Calculated properties

- OH adsorbed on Si(100)-(2×1), with one OH and one H on each dimer, and every OH on the same side of the row, adsorbed without dissociation, 0.85/nm²: r2SCAN+rVV10 (remark: not checked against measurements; at best metastable, as a reacted form is lower in r2SCAN+rVV10; a bond of the surface opens) adsorption energy, negative when adsorption is favourable -2.75 eV
- Al₂O₃ (amorphous), one N2 molecule, most stable site in a single supercell, center 2.32 Å from the nearest unperturbed host atom, shortest guest–host distance d(N–Al) = 2.14 Å: PBE0-D3(BJ) on r2SCAN+rVV10 geometries (remark: not checked against measurements; a learned potential made the glass; for the intact gas, which may also react with the glass) incorporation energy E_inc (free-gas reference, negative means bound) 0.81 eV